Calculated properties

With r2SCAN with HSE06 band edges, we obtain for N vacancy in β-TaON in P21/c (remark: further charges may be stable) a full width at half maximum of the emission band at 300 K for hole capture at charge +1 of 0.46 eV. Calculations on Au₃SnP₇(010) in P2₁/m (outermost layer half a plane of AuSnP, subsurface Au) with DFT (r2SCAN) yield a calculated band gap at the surface of 0.00 eV. Calculations on N_Se in Ag₂BeSnSe₄ in I-4 with r2SCAN+rVV10 with HSE06 band edges yield an acceptor ionization energy (-/0) of 0.06 eV and an E_CBM - E(-/0) of 1.37 eV. Calculations on the (01-12) facet of chromium carbodiimide (Cr₂(CN₂)₃) in R-3c (outermost layer N, subsurface C, from the bulk band edges) with DFT (r2SCAN) yield a CBM depth below vacuum of 4.37 eV. Calculations on aluminum dissolved at low concentration in epsilon-AuSn₂ with DFT (r2SCAN) (remark: it replaces Sn; with a chemical potential of 0.0 eV for the replaced atom) yield a ΔH_sol (elemental solute reference) of 0.00 eV. Calculations on V_S in La₃CuGeS₇ in P6₃ (Wyck. 6c, x/a = 0.11, y/b = 0.59, z/c = 0.73) with r2SCAN with HSE06 band edges (remark: further charges may be stable) yield a ZPL position for electron capture by a center of charge +2 of 1.67 eV, a Franck–Condon shift for electron capture at charge +2 of 1.13 eV, an avg. phonon energy (e⁻ capture at q = +2) of 14 meV, a S (Huang–Rhys, lower bound) for e⁻ capture at q = +2 of 79.8 and a classical electron capture barrier ΔEb (initial charge +2) of 0.06 eV. Calculations on Ni₃GeS₄(111) in C2 (outermost layer S, subsurface 3 S, from the bulk band edges) with hybrid DFT (HSE06) yield a CBM depth below vacuum of 5.04 eV. With r2SCAN with HSE06 band edges, we obtain for Oᵢ in Cd₃O₂S in Cc a ZPL for capture of a valence-band hole (initial charge state 0) of 0.67 eV, an E_rel (h⁺ capture at q = 0) of 0.38 eV, an avg. phonon energy (h⁺ capture at q = 0) of 34 meV and a classical NMP hole-capture barrier (initial charge state 0) of 0.06 eV.